{"compound": "ordered SnS₀.₂Te₀.₈", "space_group": "I4/mmm", "system": "(001)-plane biaxial strain: +0.5%", "method": "GGA-PBE", "calculated E_gap [eV]": 0.00}
{"compound": "NbW3S2Se6", "space_group": "Cm", "method": "GFN1-xTB (tight binding)", "calculated E_gap [eV]": 0.00}
{"compound": "ordered Hf₀.₅Ti₀.₅NbCN", "space_group": "P3m1", "system": "+1% axial strain in the [11-20] direction", "method": "DFT-LDA", "calculated E_gap [eV]": 0.00}
{"compound": "ordered Hf₀.₄Zr₀.₆O₂", "space_group": "R-3m", "system": "(0001)-plane biaxial strain: +2%", "method": "RPBE", "calculated E_gap [eV]": 3.45}